Computed values

PET-OMAD-S (machine-learned potential) run on MgNiO3 (magnesium nickel oxide) (R-3, No. 148), (0001) facet, slab thickness = 18.0 Å finished: surface energy = 0.88 J/m2
DFT (LDA) run on ScRu4Sn6 (I-42m), (001) surface, 4.9 Å film (remark: doubtful: it includes the strain energy of another functional's geometry) finished: surface energy = 1.71 J/m2
rMS-RPBEl run on TaPd2Cu intermetallic (P4/mmm, No. 123), (110) facet, slab thickness = 10.0 Å (remark: doubtful: it includes the strain energy of another functional's geometry) finished: surface energy = 1.96 J/m2
r2SCAN+SOC run on La2Rh2Au intermetallic (Cmmm, No. 65), (110) facet, slab thickness = 3.8 Å (remark: doubtful: it includes the strain energy of another functional's geometry) finished: surface energy = 1.06 J/m2
MACE-MPA-0 (machine-learned potential) run on CeCuOTe(100) surface (P4/nmm, No. 129), slab thickness = 12.1 Å finished: surface energy = 0.57 J/m2
DFT-r2SCAN run on SrIrIn2Ga2 (Pmma), (001) surface, 14.5 Å film finished: surface energy = 0.84 J/m2
r2SCAN+D3(BJ)-ATM run on Sc3Ir2Zn intermetallic (P4/mmm, No. 123), (101) facet, slab thickness = 6.1 Å finished: surface energy = 2.28 J/m2
DFT-HSE06 run on SrPt2GaGe (strontium platinum gallium germanide) (P4/nmm, No. 129), (100) facet, slab thickness = 6.5 Å (remark: doubtful: it includes the strain energy of another functional's geometry) finished: surface energy = 0.85 J/m2
DFT-PBEsol run on LiTaO3 (lithium tantalum oxide) (Cmcm, No. 63), (010) facet, slab thickness = 7.5 Å finished: surface energy = 3.13 J/m2
HISS run on Ti2Pd2Ag (P4/mbm), (100) surface, 7.4 Å film (remark: doubtful: it includes the strain energy of another functional's geometry) finished: surface energy = 1.97 J/m2
DFT-PBEsol run on NaAlF4 (sodium aluminum fluoride) (Cmcm, No. 63), (110) facet, slab thickness = 10.6 Å finished: surface energy = 0.59 J/m2
r2SCAN+D4 run on CaCu4Zn2 intermetallic (I4/mmm, No. 139), (101) facet, slab thickness = 11.7 Å finished: surface energy = 1.56 J/m2
DFT-PBEsol run on Ti5Mo intermetallic (P-1, No. 2), (110) facet, slab thickness = 7.9 Å finished: surface energy = 2.39 J/m2
HISS+SOC run on Hf2N (hafnium nitride) (Pnnm, No. 58), (001) facet, slab thickness = 8.0 Å (remark: doubtful: it includes the strain energy of another functional's geometry) finished: surface energy = 2.62 J/m2
PET-OMAD-S (machine-learned potential) run on La4Au2Ag3 intermetallic (P-3m1, No. 164), (11-20) facet, slab thickness = 10.2 Å finished: surface energy = 0.84 J/m2
BEEF-vdW run on L10 VRh(110) surface, slab thickness = 15.3 Å (remark: doubtful: it includes the strain energy of another functional's geometry) finished: surface energy = 2.50 J/m2
DFT-PBEsol run on VPt3 intermetallic (P21/m, No. 11), (001) facet, slab thickness = 8.9 Å finished: surface energy = 2.09 J/m2
TM run on ordered CuTe0.5Se1.5(010) surface (Cc, No. 9), slab thickness = 17.1 Å (remark: doubtful: it includes the strain energy of another functional's geometry) finished: surface energy = 0.31 J/m2
DFT-PBEsol run on Sc5Bi intermetallic (Cmmm, No. 65), (100) facet, slab thickness = 8.9 Å finished: surface energy = 1.13 J/m2
PET-OMat-S (machine-learned potential) run on CeAl2Ge2 (cerium aluminum germanide) (P-3m1, No. 164), (11-20) facet, slab thickness = 6.4 Å finished: surface energy = 0.81 J/m2
SevenNet-l3i5 (machine-learned potential) run on CsGaCl3 (P-1), (010) surface, 6.6 Å film finished: surface energy = 0.06 J/m2
DFT (LDA) run on HfZrTi2N4 (hafnium zirconium titanium nitride) (P4mm, No. 99), (110) facet, slab thickness = 11.0 Å (remark: doubtful: it includes the strain energy of another functional's geometry) finished: surface energy = 1.67 J/m2
DFT-PBEsol run on ordered Cd0.6Hg0.4Se(11-20) surface (R3m, No. 160), slab thickness = 4.3 Å finished: surface energy = 0.24 J/m2
DFT-PBEsol run on Ir3Rh intermetallic (I4/mmm, No. 139), (100) facet, slab thickness = 5.7 Å finished: surface energy = 3.20 J/m2
DFT-r2SCAN run on Sc3RhAu2 intermetallic (P4/mmm, No. 123), (101) facet, slab thickness = 9.4 Å finished: surface energy = 1.56 J/m2
r2SCAN+rVV10 run on ordered W0.5Mo0.5Al(110) surface (P4mm, No. 99), slab thickness = 6.8 Å (remark: doubtful: it includes the strain energy of another functional's geometry) finished: surface energy = 2.29 J/m2
DFT-r2SCAN run on Ba3AuAg3 intermetallic (C2/m, No. 12), (100) facet, slab thickness = 11.2 Å finished: surface energy = 0.48 J/m2
DFT-HSE06 run on MgRh2Bi4 intermetallic (R-3m, No. 166), (10-11) facet, slab thickness = 11.6 Å (remark: doubtful: it includes the strain energy of another functional's geometry) finished: surface energy = 0.71 J/m2
EAM (force field) run on AuCu (I41/amd), (101) surface, 10.3 Å film finished: surface energy = 1.82 J/m2
DFT-HSE06 run on Ag4Cu intermetallic (C2/c, No. 15), (110) facet, slab thickness = 8.7 Å (remark: doubtful: it includes the strain energy of another functional's geometry) finished: surface energy = 0.94 J/m2
DFT-r2SCAN run on Sc3ZnGa3Ge2 (scandium zinc gallium germanide) (P-62m, No. 189), (10-10) facet, slab thickness = 11.8 Å finished: surface energy = 1.02 J/m2
vdW-DF3-opt1 run on NbRu2NiAl2 intermetallic (Amm2, No. 38), (010) facet, slab thickness = 6.3 Å (remark: doubtful: it includes the strain energy of another functional's geometry) finished: surface energy = 2.32 J/m2